DFT results

Q: What does r²SCAN+U give for AlW3O8 in P-1?
A: The average net Bader charge per Al atom is 2.60 e, the average net Bader charge per W atom is 2.62 e and the average net Bader charge per O atom is -1.31 e.

Task: estimate the r²SCAN+rVV10 result for Cs2RbYBr6 in P21/c.
Answer: average net Bader charge per Cs atom 0.86 e, average net Bader charge per Rb atom 0.84 e, average net Bader charge per Y atom 2.10 e and average net Bader charge per Br atom -0.78 e